Computed values

K2NaMnO4 (111) (Fddd, no. 70), top layer O, then K and MnO, from the bulk band edges / DFT-HSE06 / valence band maximum below the vacuum level 5.8 eV
Lu2Ge2O7 (P41212), (101) surface, ending in O over O, from the bulk band edges / DFT-r2SCAN / valence band maximum below the vacuum level 7.8 eV
tungsten sulfoselenide (0001) (P-3m1, no. 164), top layer S, then W, S and Se, from the bulk band edges / r2SCAN+rVV10 / valence band maximum below the vacuum level 5.2 eV
cubic barium titanate (211) (Pm-3m, no. 221), top layer a half-occupied layer of O, then BaTiO, from the bulk band edges / DFT-HSE06 / valence band maximum below the vacuum level 6.8 eV
BaTi2O5 (C2), (001) surface, ending in half a plane of Ba over O, from the bulk band edges / DFT-HSE06 / valence band maximum below the vacuum level 5.3 eV
FeVMoO7 (100) (P-1, no. 2), top layer O, then O and Fe, from the bulk band edges / r2SCAN+U / valence band maximum below the vacuum level 8.0 eV
La4Ge3S12 (10-10) (R3c, no. 161), top layer S, then Ge, from the bulk band edges / DFT-HSE06 / valence band maximum below the vacuum level 6.6 eV
C2H2F3KO4S (101) (P21/c, no. 14), top layer F (out of KHSF), then C (out of COF), a half-occupied layer of F, OF (out of COF), H, C, 2 O, O, KHSF, KHS (out of KHSF) and O, from the bulk band edges / DFT-HSE06 / valence band maximum below the vacuum level 8.4 eV
K2Zn2Si8O19 (C2), (001) surface, ending in half a plane of O over O and SiO, from the bulk band edges / DFT-HSE06 / valence band maximum below the vacuum level 8.4 eV
SrZnPdF6 (11-20) (P312, no. 149), top layer F, then F and F, from the bulk band edges / DFT-HSE06 / valence band maximum below the vacuum level 8.5 eV
Ba2ZnO3 (010) (C2/c, no. 15), top layer a half-occupied layer of Zn4O2, then Ba2O3, from the bulk band edges / DFT-HSE06 / valence band maximum below the vacuum level 4.9 eV
CdC10N2H8I2 (061) (Cmmm, no. 65), top layer 2 H (out of CdC2N2H4), then 2 H, a half-occupied layer of C8I2, CdC2N2H2 (out of CdC2N2H4) and 2 H, from the bulk band edges / r2SCAN+rVV10 / valence band maximum below the vacuum level 5.3 eV
chalcopyrite CdSnP2 (I-42d), (101) surface, ending in half a plane of P over Cd, P and Sn, from the bulk band edges / r2SCAN+rVV10 / valence band maximum below the vacuum level 4.9 eV
titanium orthosilicate (100) (F-43m, no. 216), top layer a half-occupied layer of O, then Ti, from the bulk band edges / DFT-HSE06 / valence band maximum below the vacuum level 8.5 eV
BaCaCuO3 (11-1) (C2/m, no. 12), top layer Ca, then 2 O, from the bulk band edges / DFT-r2SCAN / valence band maximum below the vacuum level 3.4 eV
CuInSiS4 (110) (I-4, no. 82), top layer S, then Si, from the bulk band edges / DFT-r2SCAN / valence band maximum below the vacuum level 6.1 eV